Simulation summary

When Hf3Pd2PtAl3 [P-6] is calculated with r2SCAN, the interband ε2 (0.5 eV) is 34, the interband ε2 (0.75 eV) is 32, the interband ε2 (1 eV) is 30, the interband ε2 (1.25 eV) is 30, the interband ε2 (1.5 eV) is 30 and the interband ε2 (2 eV) is 25.
We ran r2SCAN on Sc4NbRh5 [P4/mmm] and found that its interband ε2 (3 eV) is 9.0 and its interband ε2 (5 eV) is 14.
We ran r2SCAN on Sc<sub>3</sub>RhIn<sub>2</sub> [No. 65] and found that its interband ε2 (3 eV) is 16 and its interband ε2 (5 eV) is 9.6.
We ran r²SCAN+rVV10 on Sc<sub>3</sub>In<sub>2</sub>Se<sub>6</sub> [No. 12] and found that its interband ε2 (0.5 eV) is 4.2, its interband ε2 (0.75 eV) is 2.0, its interband ε2 (1 eV) is 0.79, its interband ε2 (1.25 eV) is 1.4, its interband ε2 (1.5 eV) is 3.0 and its interband ε2 (2 eV) is 4.3.